Calculated properties

When the vapor-phase protonolysis of Ti(CH3CH(CH3)O)4 with CH3OH, yielding Ti(CH3CH(CH3)O)3(CH3O) + CH3CH(CH3)OH is calculated with transition-state theory with Eckart tunneling on PBE0-D3(BJ)//ωB97X-D3(BJ) (remark: the same calculation in ωB97M-V missed its lab check on rates), the log10 of the bimolecular rate constant in cm³/(molecule·s) at 100 °C (high-pressure limit) is -16.1, the log10 of the bimolecular rate constant in cm³/(molecule·s) at 200 °C (high-pressure limit) is -16.0, the log10 of the bimolecular rate constant in cm³/(molecule·s) at 300 °C (high-pressure limit) is -15.8 and the log10 of the bimolecular rate constant in cm³/(molecule·s) at 400 °C (high-pressure limit) is -15.7.
When the recoil ejection of SiF from the surface of dimerized Si(100) (2×1) with a single F chemisorbed on every dimer atom (off-normal kick of 50° (from the outward normal, random open azimuth) applied to SiF as a unit, 7.925 eV, 3 surface Si-Si bonds, Si depth 1.51 Å below the highest atom, 1.18 nm² cell, T = 0 K, single run) is calculated with r²SCAN molecular dynamics (remark: may be off, as the trajectory didn't conserve energy well), the SiF2 desorption angle, measured from the normal as it comes clear is 38 deg, the lateral center-of-mass kinetic energy of SiF2 upon detachment from the surface is 0.23 eV, the kinetic energy of the SiF2 group about its centre of mass as it comes free is 0.57 eV, the substrate kinetic energy as SiF2 escapes from the surface is 0.93 eV and the greatest atomic displacement in the substrate at the instant the recoiling SiF2 escapes is 1.74 Å.
When the band of the symmetric W-F stretch of F bonded to Mo and W (one mode per cell) at the reacting site after the step WF5* → WF4* + F* (earlier: WF6 dissociates at its bond to F) on adsorbate-free Mo(110) (computational cell 1.1 nm² in area) is calculated with r²SCAN+rVV10 (remark: not checked against measurements; other bonds also changed, which the equation doesn't show; the product may have lower forms), the IIR per cell (E ⊥ surface) is 11 km/mol.
When the reaction O-H* + InMe3 → O-InMe2* + CH4 (first ligand exchange) on wurtzite ZnO(10-10), hydroxylated with 3.0 nm⁻² terminal OH, 3.0 nm⁻² bridging OH and 3.0 nm⁻² H2O (slab model with a 1.34 nm² lateral cell) is calculated with HSE06-D3(BJ)//r²SCAN+rVV10 (remark: r2SCAN+rVV10 missed its lab check on barriers; other bonds change too), the forward reaction barrier from the adsorbed state is 0.68 eV and the overall energy barrier including desorption (largest rise from any state to a later one) is 0.68 eV.